Simulation summary

| Crystal | Case | Functional | Remark | Result |
|---|---|---|---|---|
| the gas-phase reaction Fe(iPr-amd)3 + H2O → Fe(OH)(iPr-amd)2 + HiPr-amd | iPr-amd: N,N'-diisopropylacetamidinato | transition-state theory on PBE0-D3(BJ) | not checked against measurements; a ground state's spin is unsure; the barrier from the reactants' complex may be much higher | log10 of the pseudo-first-order rate constant in s⁻¹ at 100 Pa of co-reactant and 200 °C -0.9; log10 of the pseudo-first-order rate constant in s⁻¹ at 100 Pa of co-reactant and 300 °C -0.5; log10 of the pseudo-first-order rate constant in s⁻¹ at 100 Pa of co-reactant and 400 °C -0.3 |
| the gas-phase reaction Te(SiMe3)2 + NH3 → Te(SiMe3)(NH2) + SiHMe3 | - | transition-state theory on ωB97M-V//PBE0-D3(BJ) | not checked against measurements; the barrier from the reactants' complex may be much higher | log10 of the pseudo-first-order rate constant in s⁻¹ at 100 Pa of co-reactant and 200 °C -32.1; log10 of the pseudo-first-order rate constant in s⁻¹ at 100 Pa of co-reactant and 300 °C -25.9; log10 of the pseudo-first-order rate constant in s⁻¹ at 100 Pa of co-reactant and 400 °C -21.6 |
| gas-phase reaction Rh(thd)3 + NH3 → Rh(NH2)(thd)2 + Hthd | thd: 2,2,6,6-tetramethyl-3,5-heptanedionato | transition-state theory on r2SCAN-D4//PBE0-D3(BJ) | not checked against measurements; the saddle lies below the separated products; a lower saddle may have been missed; the barrier from the reactants' complex may be much higher | log10 of the pseudo-first-order rate constant in s⁻¹ at 100 Pa of co-reactant and 200 °C -11.4; log10 of the pseudo-first-order rate constant in s⁻¹ at 100 Pa of co-reactant and 300 °C -9.0; log10 of the pseudo-first-order rate constant in s⁻¹ at 100 Pa of co-reactant and 400 °C -7.3 |
| gas-phase reaction SiMe3(NMe2) + NH3 → SiMe3(NH2) + HNMe2 | - | transition-state theory on r2SCAN-D4//PBE0-D3(BJ) | not checked against measurements; the barrier from the reactants' complex may be much higher | log10 of the pseudo-first-order rate constant in s⁻¹ at 100 Pa of co-reactant and 200 °C -12.3; log10 of the pseudo-first-order rate constant in s⁻¹ at 100 Pa of co-reactant and 300 °C -9.9; log10 of the pseudo-first-order rate constant in s⁻¹ at 100 Pa of co-reactant and 400 °C -8.1 |
| gas-phase reaction GeF4 + H2S → GeF3(SH) + HF | - | transition-state theory on ωB97M-V//PBE0-D3(BJ) | not checked against measurements; the barrier from the reactants' complex may be much higher | log10 of the pseudo-first-order rate constant in s⁻¹ at 100 Pa of co-reactant and 200 °C -6.5; log10 of the pseudo-first-order rate constant in s⁻¹ at 100 Pa of co-reactant and 300 °C -4.8; log10 of the pseudo-first-order rate constant in s⁻¹ at 100 Pa of co-reactant and 400 °C -3.6 |
| gas-phase reaction Ni(MeCp)2 + H2 → Ni(MeCp)H + MeCpH | - | transition-state theory on ωB97M-V//PBE0-D3(BJ) | not checked against measurements; oxidative addition wasn't searched | log10 of the pseudo-first-order rate constant in s⁻¹ at 100 Pa of co-reactant and 200 °C -13.2; log10 of the pseudo-first-order rate constant in s⁻¹ at 100 Pa of co-reactant and 300 °C -10.2; log10 of the pseudo-first-order rate constant in s⁻¹ at 100 Pa of co-reactant and 400 °C -8.1 |
| gas-phase reaction Sn(tBu)(NMe2)3 + HF → Sn(tBu)F(NMe2)2 + HNMe2 | - | transition-state theory on r2SCAN-D4//PBE0-D3(BJ) | not checked against measurements; the reactants first form a complex; the barrier from the reactants' complex may be much higher; at the collision or kT/h limit | log10 of the pseudo-first-order rate constant in s⁻¹ at 100 Pa of co-reactant and 400 °C 6.9 |
| gas-phase reaction Fe(dmap)2 + H2O → Fe(OH)(dmap) + Hdmap | dmap: 1-dimethylamino-2-propoxo | transition-state theory on ωB97M(2)//PBE0-D3(BJ) | not checked against measurements; the saddle lies below the separated products; a ground state's spin is unsure; the reactants first form a complex; the barrier from the reactants' complex may be much higher | log10 of the pseudo-first-order rate constant in s⁻¹ at 100 Pa of co-reactant and 200 °C 3.2; log10 of the pseudo-first-order rate constant in s⁻¹ at 100 Pa of co-reactant and 300 °C 4.2; log10 of the pseudo-first-order rate constant in s⁻¹ at 100 Pa of co-reactant and 400 °C 3.9 |
| the gas-phase reaction MgEt2 + H2O → MgEt(OH) + C2H6 | - | transition-state theory on PBE0-D3(BJ) | not checked against measurements; the reactants first form a complex; the barrier from the reactants' complex may be much higher | log10 of the pseudo-first-order rate constant in s⁻¹ at 100 Pa of co-reactant and 300 °C 6.6; log10 of the pseudo-first-order rate constant in s⁻¹ at 100 Pa of co-reactant and 400 °C 6.1 |
| gas-phase reaction ZrCp(NMe2)3 + NH3 → Zr(NH2)(NMe2)3 + CpH | - | transition-state theory on ωB97M-V//PBE0-D3(BJ) | not checked against measurements; the barrier from the reactants' complex may be much higher | log10 of the pseudo-first-order rate constant in s⁻¹ at 100 Pa of co-reactant and 200 °C -12.3; log10 of the pseudo-first-order rate constant in s⁻¹ at 100 Pa of co-reactant and 300 °C -9.8; log10 of the pseudo-first-order rate constant in s⁻¹ at 100 Pa of co-reactant and 400 °C -7.9 |
| the gas-phase reaction Zr(NEtMe)4 + H2O → Zr(NEtMe)3(OH) + HNEtMe | - | transition-state theory on ωB97M(2)//PBE0-D3(BJ) | not checked against measurements; the reactants first form a complex; the barrier from the reactants' complex may be much higher | log10 of the pseudo-first-order rate constant in s⁻¹ at 100 Pa of co-reactant and 200 °C 4.6; log10 of the pseudo-first-order rate constant in s⁻¹ at 100 Pa of co-reactant and 300 °C 4.1; log10 of the pseudo-first-order rate constant in s⁻¹ at 100 Pa of co-reactant and 400 °C 3.8 |
| gas-phase reaction Ti(NEtMe)4 + HF → TiF(NEtMe)3 + HNEtMe | - | transition-state theory on PBE0-D3(BJ) | not checked against measurements; the reactants first form a complex; the barrier from the reactants' complex may be much higher | log10 of the pseudo-first-order rate constant in s⁻¹ at 100 Pa of co-reactant and 200 °C 5.9; log10 of the pseudo-first-order rate constant in s⁻¹ at 100 Pa of co-reactant and 300 °C 5.2; log10 of the pseudo-first-order rate constant in s⁻¹ at 100 Pa of co-reactant and 400 °C 4.7 |